Formula, Functional, Result
Si recoil in SiC under −1% strain, VASP (LDA), threshold displacement energy 25.6 eV; incident-electron energy threshold for knock-on damage 261 keV; energy stored in the Frenkel pair 14.1 eV; activation energy Ea for return to the lattice site 1.23 eV
In recoil in InAs under +2.5% strain, PBEsol Born-Oppenheimer dynamics, threshold displacement energy 6.40 eV
Cd recoil in GaAs under +1.5% strain, VASP (LDA), threshold displacement energy 7.39 eV; incident-electron energy threshold for knock-on damage 294 keV; energy stored in the Frenkel pair 3.45 eV; activation energy Ea for return to the lattice site 0.250 eV
Tl recoil in GaSb under −1% strain, PBEsol Born-Oppenheimer dynamics, threshold displacement energy 7.21 eV
Cd recoil in AlP under +1% strain, "Our DFT code (PBE, frozen lattice)", threshold displacement energy 8.65 eV; incident-electron energy threshold for knock-on damage 334 keV; energy stored in the Frenkel pair 6.92 eV; activation energy Ea for return to the lattice site 1.73 eV
Sn recoil in InAs under −2.5% strain, VASP (LDA), threshold displacement energy 10.6 eV; activation energy Ea for return to the lattice site 1.05 eV; volume change due to lattice relaxation around the pair -17.5 Å³
Tl recoil in GaP under −1.5% strain, VASP (LDA), threshold displacement energy 15.2 eV; incident-electron energy threshold for knock-on damage 796 keV; energy stored in the Frenkel pair 6.44 eV; volume change due to lattice relaxation around the pair -4.80 Å³